{"formula": "thermal ALD of TiN on N/Ti-terminated TiN(100) from Ti(C6H6)2, then N2H4", "case": "doses: 10 Pa for 2 s then 100 Pa for 10 s, with 5 s purges", "xc": "a mean-field microkinetic model on RPBE//rev-vdW-DF2 (worse than guessing on published processes)", "remark": "this model missed its lab check; the model lacks some of a nitride's states, so a lack of growth may be false; growth from the precursor alone may be false; the model has no sink for the precursor's carbon, so any that stays limits growth; no growth of TiN; that may be false, as this functional puts deposition too far uphill", "net number of N atoms deposited per unit area per cycle at 100 °C [atoms/nm²]": 0.00, "net number of Ti atoms deposited per unit area per cycle at 100 °C [atoms/nm²]": 0.00, "net number of N atoms deposited per unit area per cycle at 200 °C [atoms/nm²]": 0.00, "net number of Ti atoms deposited per unit area per cycle at 200 °C [atoms/nm²]": 0.00, "net number of N atoms deposited per unit area per cycle at 300 °C [atoms/nm²]": 0.00, "net number of Ti atoms deposited per unit area per cycle at 300 °C [atoms/nm²]": 0.00}
{"formula": "TaOClI monolayer, NbOI₂ structure type, alternately Cl- and I-bridged, dimerized across Cl", "case": "initialized with a polar distortion and relaxed", "xc": "r²SCAN", "remark": "not checked against measurements; it has no polar well", "valence-band maximum (VBM) vs. vacuum above the slab [eV]": -5.748, "CBM energy referenced to the top-surface vacuum level [eV]": -4.627}
{"formula": "single Pd adatom supported on a WSe₂ monolayer sheet", "xc": "r2SCAN+rVV10", "remark": "this method missed its lab check on metal adatoms", "Ead, free-atom reference (negative for exothermic adsorption) [eV]": -2.251}
{"formula": "deposition of solid W from gaseous W(CH₃)₆ and CH₃OH by W(CH₃)₆ + 3 CH₃OH → W + 3 HCHO + 6 CH₄, with all other species gaseous", "xc": "ωB97M-V with measured sublimation enthalpies", "remark": "this method missed its lab check", "enthalpy of reaction at 298 K [eV]": -4.59}
{"formula": "amorphous indium-zinc oxide (1:3 In:Zn)", "case": "Zn atom (bonded to 4 O; to 3 O without the defect; 2.40 Å from the defect) at interstitial H (charge -1; as a hydroxyl; nearest metals Zn at 2.3 Å, Zn at 2.4 Å, Zn at 2.4 Å, In at 2.7 Å and Zn at 2.8 Å)", "xc": "r²SCAN", "remark": "not checked against measurements; a learned potential made the glass; it may ionize in a larger cell; metals trap two of the electrons, and in HSE06 such forms are almost never as stable as charge +1; includes a lasting rearrangement of the glass; without the cell's charged background, about 0.2 eV higher per unit of positive charge; with the core hole its sign may differ", "initial-state chemical shift of the Zn 1s binding energy from its mean in the defect-free film [eV]": 0.05, "initial-state Zn 1s core-level binding energy shift relative to the same atom in the defect-free structure [eV]": -0.77}
{"formula": "the reaction O2* → 2 O* on Ru(0001) precovered with 5.9 CH3 per nm²", "case": "1.02 nm² cell", "xc": "harmonic transition-state theory on rev-vdW-DF2", "remark": "this method missed its lab check on clean surfaces' barriers; an adsorbed state may be short-lived", "log10 of the rate constant of the forward reaction in s⁻¹ at 200 °C": 12.6, "log10 of the rate constant of the forward reaction in s⁻¹ at 300 °C": 12.7, "log10 of the rate constant of the forward reaction in s⁻¹ at 400 °C": 12.8}
{"formula": "beta-Si₃N₄", "case": "Hf_Si-C_Si complex, charge -1, spin 1/2, about Cs symmetry, nucleus: Si with 4 N at 1.73 to 1.74 Å, 2.65 Å from the atom with the most spin, mean of 2 alike", "xc": "r2SCAN on HSE06 geometries", "net spin within the atom's Voronoi cell [electrons]": 0.014}
{"formula": "α-Ga₂O₃", "sg": "#167", "case": "Li_Ga center", "xc": "r2SCAN with HSE06 band edges", "remark": "the carriers may be the host's own; a charge may not be stable; a further charge may be stable", "maximum stable charge state [e]": 2}
{"formula": "zinc-blende InP", "sg": "F-43m", "case": "Mg on In's site next to P on In's site, charge 0, spin 1/2, about C1 symmetry, nucleus: P with 1 P at 2.27 Å and 3 In at 2.61 to 2.68 Å, 4.0 Å from the atom with the most spin", "xc": "DD-PBE0 on HSE06 geometries", "net spin within the atom's Voronoi cell [electrons]": 0.066}
{"formula": "amorphous In-Zn oxide (In:Zn = 1:1)", "case": "O atom (bonded to 3 In and 1 Zn at 2.09 to 2.19 Å), defect-free, quenched sample 6", "xc": "LAK on r2SCAN geometries", "remark": "such values missed their lab check; a learned potential made the glass", "¹⁷O C_Q [MHz]": 1.18}
{"formula": "ClF₃ on OH/H-terminated Ge(100)-(2×1), one of each per dimer, with the OH groups all on one side of the dimer row", "case": "molecular adsorbate, areal density 0.78 nm⁻²", "xc": "r2SCAN+rVV10", "remark": "at best metastable, as a reacted form is lower in r2SCAN+rVV10", "surface deformation energy [eV]": 0.16, "E(adsorbate in adsorbed geometry) − E(relaxed free adsorbate) [eV]": 0.27, "interaction energy of the deformed adsorbate and surface [eV]": -1.35, "nonlocal correlation contribution to the adsorption energy (dispersion) [eV]": -0.18, "adsorption-induced change in zero-point energy [eV]": 0.01, "highest harmonic wavenumber of the adsorbate [cm-1]": 631}
{"formula": "AlN", "case": "Hᵢ-B_Al complex, spin-polarized, total moment 1 μB at charge state 0 and 0 μB at charge state -1, not the lowest-energy structure but a metastable one at charge state 0", "xc": "DD-r2SCAN", "remark": "one charge is never the lowest (negative U)", "total mass-weighted distortion ΔQ (0/-1) [amu^½ Å]": 1.20, "ΔR_max between charge states 0 and -1 [Å]": 0.13}
{"formula": "cubic Mo₃Al", "sg": "#223", "case": "Pt diffusion by exchange with a vacancy, on the Mo sublattice, in a pair with one Mo vacancy", "xc": "optB86b-vdW on r2SCAN geometries", "remark": "not checked against measurements; an upper bound; activation energies built on it missed their lab check", "energy barrier for migration parallel to [010] [eV]": 3.32, "upper-bound activation energy for migration in three dimensions [eV]": 3.65, "highest transition-state energy among the impurity hops, referenced to the ground-state impurity–vacancy complex [eV]": 2.62}
{"formula": "Rh-site Ge at the [1-10] symmetric tilt Σ3 (112) grain boundary in CsCl-type RhAl", "case": "Rh substitutional site, 1.4 Å off the boundary plane, 1 solute/0.87 nm²", "xc": "r²SCAN", "remark": "not checked against measurements", "segregation energy from substitutional solution in the RhAl bulk (negative when the solute is bound) [eV]": -1.30}
{"formula": "the reaction Mo(PhMe)2* → Mo(PhMe)* + PhMe* on Mo(110) precovered with 1.1 PhMe per nm²", "case": "1.75 nm² cell", "xc": "rev-vdW-DF2", "remark": "this method missed its lab check on clean surfaces' barriers; the barrier may be far too high, as the path may not begin at the reactant's lowest pose; the path may rise further; only an estimate, as no saddle converged", "forward barrier Ea,fwd, referenced to the adsorbed reactant [eV]": 1.10}
{"formula": "amorphous SiO₂ with an amorphous HfO₂ overlayer", "case": "added F atom (bonded to 2 Hf at 2.07 to 2.24 Å with an angle of 139°; 0.3 Å into the amorphous SiO2 from the interface) at an O vacancy with added 2 F (charge 0; 0.8 Å into the amorphous HfO2 from the interface) in a stack", "xc": "r2SCAN ΔSCF on HSE06 geometries", "remark": "atoms' shifts narrowly missed their lab check; one small model of the interface; includes a wider rearrangement of the stack", "F 1s core-electron binding energy (CEBE) relative to Ev of amorphous HfO₂, after one-point calibration to experiment [eV]": 682.86}
{"formula": "first intermediate in the aqueous cleavage of the Si-C bond of SiF3-C≡CH (a cluster model of a low-k film, as made or after a plasma) by water", "case": "3 further explicit waters, in pure water, associative path; at this point: adduct", "xc": "ωB97M-V/SMD//B3LYP-D4", "Wiberg bond index of the Si–C bond to the leaving group": 0.73, "intrinsic atomic orbital partial charge on the central silicon atom [e]": 1.95, "partial charge on the leaving carbon from intrinsic atomic orbital analysis [e]": -0.49, "new-bond Si–O Wiberg index": 0.58}
{"formula": "amorphous indium-gallium oxide (1:5 In:Ga)", "case": "O atom (bonded to 3 Ga; to 4 Ga without the defect; 3.40 Å from the defect) at interstitial H (charge -1; as a hydroxyl; nearest metals Ga at 2.3 Å, Ga at 2.8 Å, Ga at 2.8 Å, Ga at 2.8 Å and Ga at 3.2 Å)", "xc": "r²SCAN", "remark": "such values missed their lab check; a learned potential made the glass; the structure isn't a minimum in HSE06; metals trap two of the electrons, and in HSE06 such forms are almost never as stable as charge +1", "¹⁷O C_Q [MHz]": 5.25, "electric field gradient asymmetry parameter": 0.28}
{"formula": "4H-SiC", "case": "Fᵢ-V_Si complex, polytype 4H, total charge Q = -2, local symmetry Cs", "xc": "r²SCAN", "F-C bond distance at the defect site [Å]": 1.425, "net spin magnetic moment [Bohr magnetons]": 1}
{"formula": "Ta(110) surface, no adsorbates or surface termination groups", "case": "reaction NH2* → NH* + H* (ligand's decomposition on a metal; following NH3 → NH2* + H), slab model with a 1.23 nm² lateral cell", "xc": "r2SCAN+rVV10", "remark": "not checked against measurements", "barrier height [eV]": 0.15, "reverse barrier [eV]": 1.88}
{"formula": "gaseous c-C5HF7", "case": "name: 1,3,3,4,4,5,5-heptafluorocyclopentene", "xc": "G0W0@ωB97X-D3(BJ)//ωB97X-D3(BJ)", "IE of occupied level 1, numbered from the top with degenerate levels merged [eV]": 11.9, "IE of occupied level 2, numbered from the top with degenerate levels merged [eV]": 12.8, "IE of occupied level 3, numbered from the top with degenerate levels merged [eV]": 14.0, "IE of occupied level 4, numbered from the top with degenerate levels merged [eV]": 15.2, "IE of occupied level 5, numbered from the top with degenerate levels merged [eV]": 15.6, "IE of occupied level 6, numbered from the top with degenerate levels merged [eV]": 16.0}
{"formula": "amorphous In-Ga-Zn oxide (In:Ga:Zn = 2:1:3)", "case": "Zn atom (neighbours O at 1.91, 1.92 and 2.09 Å; H at 1.67 Å; nearest metal Zn at 2.69 Å; 1.67 Å from the defect) at interstitial H (charge -1; as H on metal; nearest metals Zn at 1.7 Å, Zn at 1.7 Å, Zn at 2.5 Å, Zn at 2.7 Å and In at 3.0 Å)", "xc": "r²SCAN", "remark": "such values missed their lab check; a learned potential made the glass; usually not the lowest form at this charge; includes a lasting rearrangement of the glass; the sign means little, as η is near 1", "QCC C_Q for Zn-67 [MHz]": -25.0, "electric field gradient asymmetry parameter": 0.92}
{"formula": "Ni_Cu substitutional defect at the Σ5(210)[001] STGB in fcc Cu", "case": "one Ni per 0.14 nm² of grain boundary, 0 K tensile test along the boundary normal without Poisson contraction, 30-site bicrystal, smallest width 3.6 Å, boundary separation 12 Å, strain referenced to the pristine bicrystal length, tensile positive", "xc": "r²SCAN", "remark": "the boundary hardly binds this guest, so it's unlikely to reach this coverage; not fully relaxed", "tensile stress at 17.25% strain [GPa]": 13.1, "tensile stress at 18% strain [GPa]": 12.8}
{"formula": "zinc-blende GeSi", "sg": "F-43m", "case": "Au on Ge's site, ordered model, charge +1, no free-carrier scattering, 1e20 defects/cm³", "xc": "HSE06 (partly with r2SCAN force constants) + T-matrix and Boltzmann transport", "remark": "the same calculation in r2SCAN missed its lab check on dopants that give free carriers; rough, as its electronic state depends on the k-points; the real, disordered material conducts heat much less well; rough, as an atom is too loosely held to be harmonic; the force constants are rough", "lattice thermal conductivity (LTC) at T = 200 K [W/(m K)]": 18.1, "lattice thermal conductivity (LTC) at T = 400 K [W/(m K)]": 15.7, "lattice thermal conductivity (LTC) at T = 600 K [W/(m K)]": 13.8}
{"formula": "monoclinic Hf₀.₅Zr₀.₅O₂:Se (P21/c, Se on 1.56% of anion sites)", "case": "stress-free, Hf₁₆Zr₁₆O₆₃Se SQS supercell, one configuration", "xc": "r2SCAN+rVV10", "CN_eff(Hf)": 6.7, "average length of bonds to Hf [Å]": 2.132, "CN_eff(Zr)": 6.7, "average length of bonds to Zr [Å]": 2.149, "CN_eff(O)": 3.4, "average length of bonds to O [Å]": 2.139}
{"formula": "Ta(CH₃)₃Cl₂* → Ta(CH₃)₂Cl₂* + CH₃* on Si-terminated TaSi₂(10-12) with 6.5 CH₃ nm⁻² preadsorbed", "case": "slab area 1.53 × 10⁻¹⁴ cm² per cell", "xc": "RPBE//rev-vdW-DF2", "remark": "the surface itself rearranges; the layer rearranges into a higher form than its reference, and a lower one may exist; the reactant is unbound in this method, so this means little", "forward barrier Ea,fwd, referenced to the adsorbed reactant [eV]": 3.64}
{"formula": "intermediate of the gas-phase oxidative addition Rh(hfac)(CO) + CH4 → RhH(hfac)(CH3)(CO)", "case": "singlet, with both the old and the new bonds; hfac: hexafluoroacetylacetonate", "xc": "PW6B95-D3(BJ)//ωB97X-D3(BJ)", "remark": "not checked against measurements", "enthalpy relative to the separated reactants at 298 K [kJ mol⁻¹]": -60.8}
{"formula": "amorphous In-Zn oxide (In:Zn = 1:5)", "case": "O atom (bonded to 1 In and 2 Zn; to 2 In and 2 Zn without the defect; 2.34 Å from the defect) at an O vacancy (charge +2; the missing O was bonded to 1 In and 2 Zn; nearest metals In at 2.1 Å, Zn at 2.3 Å, Zn at 2.4 Å, Zn at 3.1 Å and Zn at 3.1 Å)", "xc": "r²SCAN", "remark": "such values missed their lab check; a learned potential made the glass", "¹⁷O C_Q [MHz]": 4.15, "electric field gradient asymmetry parameter": 0.18}
{"formula": "epi-Si₀.₅Ge₀.₅ on (001) Si with no strain relaxation", "case": "Ge atom (bonded to 2 Ge at 2.46 Å and 1 Si at 2.46 Å; 2.0 Å from the defect's centre; 6.5 Å into the Si0.5Ge0.5 from the interface) at a Ge vacancy (charge -1; spin moment 1 μB; 7.8 Å into the Si0.5Ge0.5 from the interface) in a stack", "xc": "r2SCAN ΔSCF on HSE06 geometries", "remark": "atoms' shifts narrowly missed their lab check; one small model of the interface; the mean of any spin-split line", "defect-induced shift in the Ge 2p binding energy of the same atom [eV]": -0.77}
{"formula": "amorphous In-Ga-Zn oxide (In:Ga:Zn = 1:3:6)", "case": "O atom (bonded to 3 Zn; 2.97 Å from the defect) at an O vacancy with one H 4.0 Å away (charge -1; as H on metal; the missing O was bonded to 2 Ga and 2 Zn; the metals nearest to the vacant site are Ga at 1.3 Å, Zn at 1.8 Å, Zn at 2.0 Å, Zn at 3.1 Å and Ga at 3.6 Å)", "xc": "HSE06 on r2SCAN geometries", "remark": "such values missed their lab check; a learned potential made the glass; metals trap two of the electrons, and in HSE06 such forms are almost never as stable as charge +1; includes a lasting rearrangement of the glass", "¹⁷O C_Q [MHz]": 4.40}
{"formula": "the aqueous equilibrium [Cd(C6H4O2)(H2O)3] ⇌ [Cd(C6H4O2)(OH)(H2O)]⁻ + H2O + H⁺", "case": "ligand, in any protonation state: catecholate", "xc": "ωB97M-V/C-PCM//B3LYP-D4 with no outer waters and a literature proton hydration energy", "remark": "the same calculation in ωB97M-V/SMD missed its lab check", "pKa (25 °C)": 9.6}
{"formula": "otherwise clean Si(001)-(2×1) surface", "case": "band of the bend of SiH bonded to two Si and Sn (the higher in wavenumber of 2 such; one mode per cell) at the reacting site before the step H* + H* → H2(g) (at the two atoms of one dimer (Si-H and Sn-H)), computational cell 2.4 nm² in area", "xc": "rev-vdW-DF2", "harmonic vibrational wavenumber ν̃ [cm-1]": 600}